Calculated properties

Calculations on BiCdO2I (P4mm) with r²SCAN+D4 yield an enthalpy of formation of -1.17 eV per atom.